First-principles data

With r2SCAN, we obtain for Co-site Ga (site 2 of 2) in MnFe4Co2 [Fmm2, no. 42] (with 12.5% gallium) a cell length a of 2.900 angstrom, a lattice constant b of 4.054 angstrom, a cell parameter along the c axis of 28.57 angstrom, an avg. dopant–NN distance (8 neighbors) of 2.508 angstrom and a relative change in volume per atom of 5.839 %.

Calculations on a neutral In vacancy (site 2 of 4) in ordered InP0.75Sb0.25 [P1, no. 1] (32-atom cell, chemical potentials of the pure elements) with PET-OMat-S+D3(BJ) (machine-learned potential) yield a defect formation enthalpy ΔHf of 1.75 eV.

Calculations on TaNi2AlGe2 [I4mm, no. 107] with optB88-vdW yield an electronic density of states near the Fermi level (within about 0.4 eV) of 0.405 states/eV per atom.

With r2SCAN, we obtain for the (11-20) surface of BaThSb2 [R-3m] (9.2 Å film) a specific surface energy of 0.82 J/m^2.

With r2SCAN, we obtain for a (11-20)-oriented MgCd2HgTe4 surface [R3m, no. 160] (9.2 Å thin film) an ionization potential of 5.54 eV.

With PET-OMAD-S (machine-learned potential), we obtain for Te-site Se (site 8 of 8) in TiHf2NbTe8 [P1, no. 1] (1-in-16 replacement) (remark: doubtful: it includes the strain energy of another functional's geometry) a ΔE_sub of -0.68 eV.

With PBEsol, we obtain for Au4Li3 [Immm, no. 71] a Debye temperature from elastic wave velocities of 218.4 K.

With LAK, we obtain for ScInS2 [R-3m, no. 166] an effective mass of electrons of 0.85 mₑ.